double perovskite Ba₂O₆OsY, Mössbauer hyperfine parameters of 189Os; r2SCAN; eQV_zz(Os): -0.11 mm/s; V_zz(Os): -0.153 ×10²¹ V/m²; Os quadrupolar asymmetry parameter η_Q: 0.00
B₄OsTm (space group Pbam, #55), Mössbauer hyperfine parameters of 189Os; r2SCAN; eQV_zz(Os): 4.68 mm/s; V_zz(Os): 6.57 ×10²¹ V/m²; Os quadrupolar asymmetry parameter η_Q: 0.60
Ag₂BiSbSe₄ (space group I-4m2, #119), Mössbauer hyperfine parameters of 121Sb; r2SCAN; eQV_zz(Sb): -1.54 mm/s; V_zz(Sb): 3.52 ×10²¹ V/m²
K₂O₄Os (space group C2/m, #12), Mössbauer hyperfine parameters of 189Os; r2SCAN; eQV_zz(Os): 6.29 mm/s; V_zz(Os): 8.83 ×10²¹ V/m²; Os quadrupolar asymmetry parameter η_Q: 0.49